Q: What does r2SCAN meta-GGA give for Ti2RhGa3 in P63/mmc?
A: The stiffness matrix element C11 is 238 GPa, the stiffness matrix element C12 is 149 GPa, the stiffness matrix element C13 is 62.4 GPa, the stiffness matrix element C33 is 214 GPa and the stiffness matrix element C44 is 68.2 GPa.

Task: estimate the r2SCAN+rVV10 shifted to the HSE06 gap result for Ag2AlSbSe4 in P1.
Answer: refractive index in the long-wavelength limit 2.99, ε_inf 8.91, real part of the complex refractive index at 589 nm 3.69, optical anisotropy Δn in the long-wavelength limit 0.490, birefringence at a wavelength of 589 nm 0.905 and direct optical absorption onset E_onset at 1 μm⁻¹ 1.74 eV